First-principles data

[GGA-PBEsol] Ga5SbP2As4 (R3), lattice fixed to that of Ga5AlP2As4: average distance from each atom to its closest neighbor = 2.376 angstrom, average nearest-neighbor distance at the 4-coordinate Sb site = 2.671 angstrom
[MACE-MPA-0 (machine-learned potential)] ordered Mn3In0.5Ga0.5N (P4/mmm), (001) biaxial strain, ε = -4.5%: mean atomic volume = 11.1 Å^3/atom